clean Ru(0001) surface, reaction CH3S* → CH3* + S* at a full inhibitor layer of methanethiol (bound by MeSH → CH3S* + ½ H2; 6.3 per nm²), A = 1.57 nm² per cell by optB88-vdW//r2SCAN+rVV10 (remark: r2SCAN+rVV10 missed its lab check on layers' densities and losses; the products may lie far above their lowest places) => energy of reaction to the adsorbed products 0.04 eV
CH3CHC(O)CCHC* → CH2CHC(O)CCHC* + H* on Mo(110) by r2SCAN+rVV10//rev-vdW-DF2 (remark: not checked against measurements) => energy change of the surface reaction, each species adsorbed on its own -0.71 eV
methylated amorphous SiO2 (a model of SiOCH), with 2.8 Si-CH3 and 1.4 OH per nm², reaction O-H* + Ru(EtCp)(NC4H4) → O-Ru(EtCp)* + pyrrole (Ru(EtCp)(NC4H4) = (ethylcyclopentadienyl)(pyrrolyl)ruthenium) at a full inhibitor layer of bis(dimethylamino)dimethylsilane (bound by SiMe2(NMe2)2 + H* → SiC4H12N* + C2H7N; 0.7 per nm²), 1.45 nm² cell by ωB97M-V//r2SCAN+rVV10 (remark: not checked against measurements; one patch of a glass that a learned potential made; the slab may have a lower form) => reaction energy before product desorption, relative to the separated reactants 0.59 eV, reaction energy from the separated reactants to the separated products 1.34 eV